First-principles data

- scission of the B–O bond in the borosilicate glass model cluster B(OH)F-OSi(OH)3 by aqueous HF2⁻, 3 further explicit waters, etchant at 1 mol/L, associative path: ωB97M-V/SMD//B3LYP-D4 (remark: this method missed its lab check; the change with temperature is unreliable) Gibbs energy barrier at 80 °C (largest rise from the reactants or any minimum reached first) 54.6 kJ/mol, log10 of the Eyring rate per bond in s⁻¹ (80 °C, 1 mol/L of etchant) 4.8
- the aqueous cleavage of the Ge-N bond of Ge(OH)3-NHGe(OH)3 (a cluster model of the oxidised surface of a nitride of Ge) by water, 3 further explicit waters, in pure water, associative path: ωB97M-V/SMD//B3LYP-D4 (remark: this method missed its lab check; the change with temperature is unreliable) Gibbs energy barrier at 80 °C (largest rise from the reactants or any minimum reached first) 73.5 kJ/mol, log10 of the Eyring rate per bond in s⁻¹ (80 °C, in pure water) 2.0, Gibbs energy barrier at 160 °C (largest rise from the reactants or any minimum reached first) 89.2 kJ/mol, log10 of the Eyring rate per bond in s⁻¹ (160 °C, in pure water) 2.2
- the aqueous cleavage of the Si-O bond of Si(OH)3-OH by NH2OH (by its O), 3 further explicit waters, etchant at 1 mol/L, associative path: ωB97M-V/SMD//B3LYP-D4 (remark: this method missed its lab check; the change with temperature is unreliable) Gibbs energy barrier at 80 °C (largest rise from the reactants or any minimum reached first) 86.2 kJ/mol, log10 of the Eyring rate per bond in s⁻¹ (80 °C, 1 mol/L of etchant) 0.1
- attack by HF2⁻(aq) on the SiON model cluster Si(NH2)2(OH)-OSiH3 with rupture of the Si–O bond, 3 further explicit waters, etchant at 1 mol/L, associative path: ωB97M-V/SMD//B3LYP-D4 (remark: this method missed its lab check; the change with temperature is unreliable; probably overstates the barrier, as another protonated group would leave first) Gibbs energy barrier at 80 °C (largest rise from the reactants or any minimum reached first) 72.7 kJ/mol, log10 of the Eyring rate per bond in s⁻¹ (80 °C, 1 mol/L of etchant) 2.1
- aqueous reaction of water with the GeO2 model cluster Ge(OH)F2-OGe(OH)3 that breaks the Ge–O bond, 3 further explicit waters, in pure water, associative path: ωB97M-V/SMD//B3LYP-D4 (remark: this method missed its lab check; the change with temperature is unreliable) Gibbs energy barrier at 80 °C (largest rise from the reactants or any minimum reached first, even off the path) 22.0 kJ/mol, log10 of the Eyring rate per bond in s⁻¹ (80 °C, in pure water) 9.6, Gibbs energy barrier at 160 °C (largest rise from the reactants or any minimum reached first, even off the path) 37.4 kJ/mol, log10 of the Eyring rate per bond in s⁻¹ (160 °C, in pure water) 8.4
- oxidative attack of H2O2 together with NH3 on the Si–Si bond of the silicon model cluster Si(SiH3)(OH)2-SiH3 in water, 3 further explicit waters, etchant at 1 mol/L, its parts already together, multistep oxidation: ωB97M-V/SMD//B3LYP-D4 (remark: this method missed its lab check; the change with temperature is unreliable) Gibbs energy barrier at 80 °C (largest rise from the reactants or any minimum reached first) 61.8 kJ/mol, log10 of the Eyring rate per bond in s⁻¹ (80 °C, 1 mol/L of preassociated etchant) 3.7
- the aqueous cleavage of the Si-C bond of Si(OH)3-C≡CH (a cluster model of a low-k film, as made or after a plasma) by HF2⁻, 3 further explicit waters, etchant at 1 mol/L, associative path: ωB97M-V/SMD//B3LYP-D4 (remark: this method missed its lab check; the change with temperature is unreliable; B3LYP-D4 and ωB97M-V disagree, so the saddle may be misplaced) Gibbs energy barrier at 80 °C (largest rise from the reactants or any minimum reached first) 65.0 kJ/mol, log10 of the Eyring rate per bond in s⁻¹ (80 °C, 1 mol/L of etchant) 3.2
- Sn–N bond scission in Sn(OH)3-NHSn(OH)3 (oxidized Sn nitride surface cluster) by aqueous HF in the presence of H3O⁺, 3 further explicit waters, etchant at 1 mol/L, its parts already together, a path on which the metal first binds the new group: ωB97M-V/SMD//B3LYP-D4 (remark: this method missed its lab check; the change with temperature is unreliable; the metal has fewer neighbors than in many solids, so may react far more easily than its film; the metal may hold too few waters; ωB97M-V's barriers on metals are below measured ones; forms with a further bridge, which can be much lower, were left out) Gibbs energy barrier at 80 °C (largest rise from the reactants or any minimum reached first) 82.1 kJ/mol, log10 of the Eyring rate per bond in s⁻¹ (80 °C, 1 mol/L of preassociated etchant) 0.7
- the aqueous cleavage of the Ge-Si bond of Ge(OH)2F-SiH3 (a cluster model of SiGe) by HF2⁻, 3 further explicit waters, etchant at 1 mol/L, associative path: ωB97M-V/SMD//B3LYP-D4 (remark: this method missed its lab check; the change with temperature is unreliable; B3LYP-D4 and ωB97M-V disagree, so the saddle may be misplaced; ωB97M-V's barriers for Ge and SiGe are far above those from measured etch rates) Gibbs energy barrier at 80 °C (largest rise from the reactants or any minimum reached first) 162.6 kJ/mol, log10 of the Eyring rate per bond in s⁻¹ (80 °C, 1 mol/L of etchant) -11.2
- the aqueous cleavage of the Ge-Si bond of GeH(GeH3)2-SiH3 (a cluster model of SiGe) by HF2⁻, 3 further explicit waters, etchant at 1 mol/L, direct path with no adduct: ωB97M-V/SMD//B3LYP-D4 (remark: this method missed its lab check; the change with temperature is unreliable; ωB97M-V's barriers for Ge and SiGe are far above those from measured etch rates) Gibbs energy barrier at 80 °C (largest rise from the reactants or any minimum reached first) 187.6 kJ/mol, log10 of the Eyring rate per bond in s⁻¹ (80 °C, 1 mol/L of etchant) -14.9
- Al-O bond-breaking reaction in aqueous etching of Al silicate by the Cl⁻ ion (cluster model Al(OH)2(H2O)-OSi(OH)3), 3 further explicit waters, etchant at 1 mol/L, a path on which the metal first binds the new group: ωB97M-V/SMD//B3LYP-D4 (remark: this method missed its lab check; the change with temperature is unreliable; the metal has fewer neighbors than in many solids, so may react far more easily than its film; the metal may hold too few waters; ωB97M-V's barriers on metals are below measured ones; forms with a further bridge, which can be much lower, were left out) Gibbs energy barrier at 80 °C (largest rise from the reactants or any minimum reached first) 56.3 kJ/mol, log10 of the Eyring rate per bond in s⁻¹ (80 °C, 1 mol/L of etchant) 4.5
- the aqueous oxidation of the Si-Si bond of SiH3-SiH3 (a cluster model of silicon) by H2O2 with HCl, 3 further explicit waters, etchant at 1 mol/L, its parts already together, one-step oxidation: ωB97M-V/SMD//B3LYP-D4 (remark: this method missed its lab check; the change with temperature is unreliable) Gibbs energy barrier at 80 °C (largest rise from the reactants or any minimum reached first) 150.3 kJ/mol, log10 of the Eyring rate per bond in s⁻¹ (80 °C, 1 mol/L of preassociated etchant) -9.4
- the aqueous oxidation of the Ge-H bond of GeH(GeH3)2-H (a cluster model of germanium) by H2O2, 3 further explicit waters, etchant at 1 mol/L, one-step oxidation: ωB97M-V/SMD//B3LYP-D4 (remark: this method missed its lab check; the change with temperature is unreliable; B3LYP-D4 and ωB97M-V disagree, so the saddle may be misplaced; probably too high, as this functional overestimates saddles with a long O-O bond; ωB97M-V's barriers for Ge and SiGe are far above those from measured etch rates) Gibbs energy barrier at 80 °C (largest rise from the reactants or any minimum reached first) 169.2 kJ/mol, log10 of the Eyring rate per bond in s⁻¹ (80 °C, 1 mol/L of etchant) -12.2
- Ge–Si bond oxidation in Ge(SiH3)(OH)2-SiH3 (SiGe model cluster) by aqueous HO2⁻, no further explicit waters, etchant at 1 mol/L, multistep oxidation: ωB97M-V/SMD//B3LYP-D4 (remark: this method missed its lab check; the change with temperature is unreliable; with so few waters the separated reactants lie too high, so the etchant seems too reactive; ωB97M-V's barriers for Ge and SiGe are far above those from measured etch rates) Gibbs energy barrier at 80 °C (largest rise from the reactants or any minimum reached first) 36.0 kJ/mol, log10 of the Eyring rate per bond in s⁻¹ (80 °C, 1 mol/L of etchant) 7.5
- the aqueous oxidation of the Si-Si bond of Si(SiH3)(NH2)(OH)-SiH3 (a cluster model of silicon with nitrogen) by peracetic acid, 3 further explicit waters, etchant at 1 mol/L, multistep oxidation: ωB97M-V/SMD//B3LYP-D4 (remark: this method missed its lab check; the change with temperature is unreliable) Gibbs energy barrier at 80 °C (largest rise from the reactants or any minimum reached first) 52.8 kJ/mol, log10 of the Eyring rate per bond in s⁻¹ (80 °C, 1 mol/L of etchant) 5.1
- aqueous Si-O scission with F⁻ as the etching species (Si(OSiH3)2(OH)-OH cluster for SiO2), 3 further explicit waters, etchant at 1 mol/L, associative path: ωB97M-V/SMD//B3LYP-D4 (remark: this method missed its lab check; the change with temperature is unreliable) Gibbs energy barrier at 80 °C (largest rise from the reactants or any minimum reached first) 100.7 kJ/mol, log10 of the Eyring rate per bond in s⁻¹ (80 °C, 1 mol/L of etchant) -2.0
- the aqueous cleavage of the Si-O bond of SiF3-OSi(OH)3 (a cluster model of SiO2) by HCl, 3 further explicit waters, etchant at 1 mol/L, its parts already together, associative path: ωB97M-V/SMD//B3LYP-D4 (remark: this method missed its lab check; the change with temperature is unreliable) Gibbs energy barrier at 80 °C (largest rise from the reactants or any minimum reached first) 81.9 kJ/mol, log10 of the Eyring rate per bond in s⁻¹ (80 °C, 1 mol/L of preassociated etchant) 0.7
- aqueous Si-F bond hydrolysis in the halogen-etched Si model cluster Si(SiH3)3-F, 3 further explicit waters, in pure water, associative path: ωB97M-V/SMD//B3LYP-D4 (remark: this method missed its lab check; the change with temperature is unreliable) Gibbs energy barrier at 80 °C (largest rise from the reactants or any minimum reached first) 87.9 kJ/mol, log10 of the Eyring rate per bond in s⁻¹ (80 °C, in pure water) -0.1, Gibbs energy barrier at 160 °C (largest rise from the reactants or any minimum reached first) 102.6 kJ/mol, log10 of the Eyring rate per bond in s⁻¹ (160 °C, in pure water) 0.6
- rupture of the silicon–carbon bond of the low-k organosilicate model compound Si(OSiH3)3-CH3 by the HF2⁻ anion in an aqueous medium, 3 further explicit waters, etchant at 1 mol/L, associative path: ωB97M-V/SMD//B3LYP-D4 (remark: this method missed its lab check; the change with temperature is unreliable) Gibbs energy barrier at 80 °C (largest rise from the reactants or any minimum reached first) 169.8 kJ/mol, log10 of the Eyring rate per bond in s⁻¹ (80 °C, 1 mol/L of etchant) -12.3
- the aqueous oxidation of the Si-Si bond of SiH(SiH3)2-SiH3 (a cluster model of silicon) by peracetic acid, 3 further explicit waters, etchant at 1 mol/L, one-step oxidation: ωB97M-V/SMD//B3LYP-D4 (remark: this method missed its lab check; the change with temperature is unreliable) Gibbs energy barrier at 80 °C (largest rise from the reactants or any minimum reached first) 118.3 kJ/mol, log10 of the Eyring rate per bond in s⁻¹ (80 °C, 1 mol/L of etchant) -4.6
- OH⁻ attack on a Ti(OH)2F-OTi(OH)3 cluster representing TiO2 with Ti–O bond rupture in aqueous medium, 3 further explicit waters, etchant at 1 mol/L, hydrolysis: ωB97M-V/SMD//B3LYP-D4 (remark: this method missed its lab check; the change with temperature is unreliable; the metal has fewer neighbors than in many solids, so may react far more easily than its film; the metal may hold too few waters; ωB97M-V's barriers on metals are below measured ones; forms with a further bridge, which can be much lower, were left out) Gibbs energy barrier at 80 °C (largest rise from the reactants or any minimum reached first) 41.4 kJ/mol, log10 of the Eyring rate per bond in s⁻¹ (80 °C, 1 mol/L of etchant) 6.7
- the aqueous cleavage of the Si-N bond of Si(NH2)2F-NHSiH3 (a cluster model of silicon nitride) by HF with H3PO4, 3 further explicit waters, etchant at 1 mol/L, its parts already together, associative path: ωB97M-V/SMD//B3LYP-D4 (remark: this method missed its lab check; the change with temperature is unreliable; probably overstates the barrier, as another protonated group would leave first; ωB97M-V's Si-N barriers are far below those from measured etch rates) Gibbs energy barrier at 80 °C (largest rise from the reactants or any minimum reached first) 37.4 kJ/mol, log10 of the Eyring rate per bond in s⁻¹ (80 °C, 1 mol/L of preassociated etchant) 7.3, Gibbs energy barrier at 160 °C (largest rise from the reactants or any minimum reached first) 46.8 kJ/mol, log10 of the Eyring rate per bond in s⁻¹ (160 °C, 1 mol/L of preassociated etchant) 7.3
- Si–O cleavage reaction Si(OH)3–OZr(OH)3 + F⁻ in water (zirconium silicate cluster model), 3 further explicit waters, etchant at 1 mol/L, associative path: ωB97M-V/SMD//B3LYP-D4 (remark: this method missed its lab check; the change with temperature is unreliable; the metal has fewer neighbors than in many solids, so may react far more easily than its film; the metal may hold too few waters; forms with a further bridge, which can be much lower, were left out) Gibbs energy barrier at 80 °C (largest rise from the reactants or any minimum reached first) 69.4 kJ/mol, log10 of the Eyring rate per bond in s⁻¹ (80 °C, 1 mol/L of etchant) 2.6
- OH⁻ attack on a Si(OSiH3)2(OH)-OSiH3 cluster representing SiO2 with Si–O bond rupture in aqueous medium, 3 further explicit waters, etchant at 1 mol/L, associative path: ωB97M-V/SMD//B3LYP-D4 (remark: this method missed its lab check; the change with temperature is unreliable) Gibbs energy barrier at 80 °C (largest rise from the reactants or any minimum reached first) 74.7 kJ/mol, log10 of the Eyring rate per bond in s⁻¹ (80 °C, 1 mol/L of etchant) 1.8